DFT results

1. MoNb2 [#139]: DFT-r2SCAN ρλ figure of merit along the worst transport axis 8.75 ×10⁻¹⁶ Ω m²
2. In3Sr [#63]: DFT-r2SCAN ρλ figure of merit along the worst transport axis 91.5 ×10⁻¹⁶ Ω m²
3. ZrYP2 [#123]: DFT-r2SCAN ρλ figure of merit along the worst transport axis 16.2 ×10⁻¹⁶ Ω m²
4. La7Y2 [P-62m]: DFT-r2SCAN ρλ figure of merit along the worst transport axis 42.7 ×10⁻¹⁶ Ω m², degree of spin polarization of the current 13 %
5. ZnPd7Sb2Te2 [#139]: DFT-r2SCAN ρλ figure of merit along the worst transport axis 46.1 ×10⁻¹⁶ Ω m²
6. Ir2CrGa [I4/mmm]: DFT-r2SCAN ρλ figure of merit along the worst transport axis 62.3 ×10⁻¹⁶ Ω m²
7. Ti6BSe2 [P-62m]: DFT-r2SCAN ρλ figure of merit along the worst transport axis 28.0 ×10⁻¹⁶ Ω m²
8. BaN4 [P-1]: DFT-r2SCAN ρλ figure of merit along the worst transport axis 46.9 ×10⁻¹⁶ Ω m²
9. CrNiPd4 [C2/m]: DFT-r2SCAN ρλ figure of merit along the worst transport axis 15.1 ×10⁻¹⁶ Ω m², degree of spin polarization of the current 18 %
10. Ga3Au4Sr2Ge [#115]: DFT-r2SCAN ρλ figure of merit along the worst transport axis 59.8 ×10⁻¹⁶ Ω m²
11. In6MgCa [#123]: DFT-r2SCAN ρλ figure of merit along the worst transport axis 10.4 ×10⁻¹⁶ Ω m²
12. In5MgCa [#123]: DFT-r2SCAN ρλ figure of merit along the worst transport axis 15.5 ×10⁻¹⁶ Ω m²
13. Zn9PdMn2 [#12]: DFT-r2SCAN ρλ figure of merit along the worst transport axis 21.7 ×10⁻¹⁶ Ω m²
14. SnAg2Pd9 [#123]: DFT-r2SCAN ρλ figure of merit along the worst transport axis 13.9 ×10⁻¹⁶ Ω m²
15. AlAu6Ag [#123]: DFT-r2SCAN ρλ figure of merit along the worst transport axis 10.3 ×10⁻¹⁶ Ω m²
16. Co3VNb2 [#194]: DFT-r2SCAN ρλ figure of merit along the worst transport axis 15.5 ×10⁻¹⁶ Ω m², degree of spin polarization of the current 5 %
17. AuMnLa2C [#123]: DFT-r2SCAN ρλ figure of merit along the worst transport axis 26.0 ×10⁻¹⁶ Ω m²
18. ZnCuLa [#51]: DFT-r2SCAN ρλ figure of merit along the worst transport axis 16.3 ×10⁻¹⁶ Ω m²
19. Ga2Au2Cu [#36]: DFT-r2SCAN ρλ figure of merit along the worst transport axis 27.4 ×10⁻¹⁶ Ω m²
20. YNi3P2 [C2/m]: DFT-r2SCAN ρλ figure of merit along the worst transport axis 19.0 ×10⁻¹⁶ Ω m²
21. Sn4Pd [#125]: DFT-r2SCAN ρλ figure of merit along the worst transport axis 15.6 ×10⁻¹⁶ Ω m²
22. RuCaSi [#129]: DFT-r2SCAN ρλ figure of merit along the worst transport axis 72.5 ×10⁻¹⁶ Ω m²
23. CuMg15 [#187]: DFT-r2SCAN ρλ figure of merit along the worst transport axis 14.1 ×10⁻¹⁶ Ω m²
24. ZnFe [#51]: DFT-r2SCAN ρλ figure of merit along the worst transport axis 20.5 ×10⁻¹⁶ Ω m²
25. Pb3Sr5F [#140]: DFT-r2SCAN ρλ figure of merit along the worst transport axis 116 ×10⁻¹⁶ Ω m², degree of spin polarization of the current -43 %
26. Rh3PdAl4 [P4/mmm]: DFT-r2SCAN ρλ figure of merit along the worst transport axis 17.3 ×10⁻¹⁶ Ω m²
27. Hf6C3ON2 [C2/m]: DFT-r2SCAN ρλ figure of merit along the worst transport axis 20.3 ×10⁻¹⁶ Ω m²
28. GaIrMg [#107]: DFT-r2SCAN ρλ figure of merit along the worst transport axis 26.5 ×10⁻¹⁶ Ω m²
29. GaPtCa4 [#15]: DFT-r2SCAN ρλ figure of merit along the worst transport axis 32.7 ×10⁻¹⁶ Ω m², degree of spin polarization of the current -1 %
30. InIr2Si [#10]: DFT-r2SCAN ρλ figure of merit along the worst transport axis 19.5 ×10⁻¹⁶ Ω m²
31. Y6SbTe3Se2 [C2/m]: r²SCAN+rVV10 ρλ figure of merit along the worst transport axis 37.8 ×10⁻¹⁶ Ω m²
32. Y5SiTe5 [#12]: r²SCAN+rVV10 ρλ figure of merit along the worst transport axis 55.9 ×10⁻¹⁶ Ω m²